First-principles data

Compound	Symmetry	Theory	Net moment [μB per atom]
ZnPt3O7	Pmn21	r²SCAN+U	0.00